Within r²SCAN with half a core hole, an O atom (neighbours Ga at 1.77 Å (which has 3 O), In at 2.18 Å (5 O), In at 2.21 Å (5 O); 2.66 Å from the defect) at an O vacancy (charge +2; the missing O was bonded to 1 In, 1 Ga and 2 Zn; nearest metals Ga at 2.4 Å, In at 2.5 Å, Zn at 2.5 Å, Zn at 2.8 Å and Ga at 3.2 Å) in underdense amorphous InGaZnO₄ of density 5.53 g/cm³ (1 eV broadening, energy scale calibrated to ZnO's measured peak) (remark: not checked against measurements; a learned potential made the glass) is found to have an O K-edge XANES peak height (absolute cross section, peak 1 of 4) of 1.21 Mb, an O K-edge XAS peak cross-section (peak 2 of 4) of 0.95 Mb, an absolute height of the 3rd of 4 oxygen K-edge absorption peaks of 0.74 Mb and a peak absorption cross section σ_peak at the oxygen K edge (4th peak out of 4) of 0.44 Mb.